Computed values

With r2SCAN+rVV10, we obtain for copper niobium telluride (CuNb₂Te₄) [#156] a mean atomic volume of 24.9 Å³ per atom. With DFT-r2SCAN, we obtain for CaScZrPt₂ intermetallic [#119] an abs. cross section per particle volume (small sphere in water, 400–700 nm) of 19 μm²/μm³ and an abs. cross section per particle volume (small sphere in water, 700–1350 nm) of 8.3 μm²/μm³. With r2SCAN+rVV10, we obtain for cadmium antimonide (CdSb) [#61] a ΔHf of -0.08 eV per atom. In the lab, it shows a formation enthalpy of -15.1 kJ/mol (298 K). Calculations on rhodium zinc germanide (Rh₄ZnGe₂) [#123] with DFT-r2SCAN yield a real part of the dielectric constant at a wavelength of 633 nm of -0.07 and a dielectric loss factor ε″ at 633 nm wavelength of 16. With DFT-r2SCAN, we obtain for lanthanum tantalum silicide (LaTaSi₃) [#194] an ωp of 3.23 eV, a root-mean-square Fermi velocity of 3.86 ×10⁵ m/s, an electrical resistivity times electron MFP of 21.5 ×10⁻¹⁶ Ω m², a min. plasma freq. of 2.89 eV, a ħω_p (max) of 3.82 eV and a ρ0λ along the best axis of 16.8 ×10⁻¹⁶ Ω m². With DFT-r2SCAN, we obtain for yttrium gold tin sulfide (YAuSnS₃) [#62] an electron effective mass along a of 0.30 m_0, a me* along b of 0.39 m_0 and an electron effective mass along the c axis of 2.8 m_0. With DFT-r2SCAN, we obtain for ScHf₂Al₆ intermetallic [#191] a real part of the dielectric constant at a wavelength of 633 nm of 4.7 and a dielectric loss factor ε″ at 633 nm wavelength of 19. With DFT-r2SCAN, we obtain for double perovskite WCdSr₂O₆ [#14] a me* along b of 1.4 m_0, a me* at 14° from c of 2.0 m_0 and a mn* at 14° to the bc-plane normal of 5.3 m_0. With DFT-HSE06, we obtain for BaCu2V2O8 [I-42d] a largest sphere-integrated Cu moment magnitude of 0.75 μB. With DFT-r2SCAN, we obtain for iridium-193 Mössbauer spectra of calcium rhodium iridium arsenide (CaRhIrAs₂) [#119] an Ir isomer shift δ (vs. Ir metal) of -0.66 mm/s. Calculations on LaY₂Ir₉ intermetallic [#166] with DFT-r2SCAN yield a spectral extent of optical hyperbolicity of 0.00 eV and an average interband dielectric loss factor ε″ over the 800–2500 nm band of 60. Calculations on La2Pd2Ga [C2/m] with DFT-r2SCAN yield a perceptual lightness L* of 78, a CIE a* of 2, a CIELAB yellow-blue coordinate b* of 11 and a chroma (C*ab) of 12. Calculations on sodium ruthenium bromide (Na₂RuBr₆) [#14] with r2SCAN+rVV10 shifted to the HSE06 gap yield a RI at 589 nm (vibration direction 17° from a) of 2.02, a principal refractive index at 589 nm (axis inclined 16° to c) of 2.42 and a real part of the refractive index for E ∥ b at 589 nm of 2.76. Calculations on sodium thallium indium bromide (NaTl₄In₃Br₈) [#166] with r2SCAN+rVV10 yield a mean atomic volume of 34.5 Å³ per atom. Calculations on YMo2Al4 [I4/mmm] with DFT-r2SCAN yield a ρλ figure of merit along the worst transport axis of 23.8 ×10⁻¹⁶ Ω m². With DFT-r2SCAN, we obtain for FePd₉Sn₂ intermetallic [#123] an elastic modulus c11 of 218 GPa, an elastic modulus c12 of 151 GPa, an elastic modulus c13 of 148 GPa, an elastic modulus c33 of 219 GPa, an elastic modulus c44 of 78.8 GPa and an elastic modulus c66 of 76.3 GPa.